Calculated properties

r²SCAN+rVV10 predicts that orthorhombic ordered Ba0.5Sr0.5HfO3 (space group No. 44) has a net magnetic moment μ of 0.0 μB per atom. r2SCAN gives trigonal NaFeF4 (sodium tetrafluoroferrate) (space group No. 147) a net magnetic moment μ of 0.0 μB per atom. r²SCAN+U gives hexagonal perovskite barium nickelate a net magnetic moment μ of 0.0 μB per atom. r²SCAN+rVV10 gives trigonal ThCCl (space group No. 164) a net magnetic moment μ of 0.0 μB per atom. r2SCAN gives monoclinic AgAsSeS (space group No. 7) a net magnetic moment μ of 0.0 μB per atom. PBE gives hexagonal LiPd (space group No. 187) a net magnetic moment μ of 0.0 μB per atom. PBE predicts that monoclinic Na2Cr2GeO6 (space group No. 5) has a net magnetic moment μ of 0.0 μB per atom. r²SCAN+rVV10 predicts that cubic Cs2CuFe(CN)6 (space group No. 225) has a net magnetic moment μ of 0.1 μB per atom. PBE predicts that tetragonal MgNi7H4 (space group No. 139) has a net magnetic moment μ of 0.0 μB per atom. r2SCAN predicts that cubic Ti2TcBe (space group No. 225) has a net magnetic moment μ of 0.0 μB per atom. r2SCAN gives Ra2SrMoO6 (space group P63mc) a net magnetic moment μ of 0.0 μB per atom. r2SCAN predicts that rhombohedral BaSrPI (space group No. 166) has a net magnetic moment μ of 0.0 μB per atom. r²SCAN+rVV10 gives pyrochlore PbRuO3 a net magnetic moment μ of 0.0 μB per atom. r2SCAN predicts that rhombohedral Er2Rh3Si (space group No. 166) (remark: 4f moments left out) has a net magnetic moment μ of 0.0 μB per atom. r2SCAN predicts that orthorhombic LiCuSe (space group No. 62) has a net magnetic moment μ of 0.0 μB per atom. r2SCAN gives KAgSe2 (space group Pmmm) a net magnetic moment μ of 0.0 μB per atom.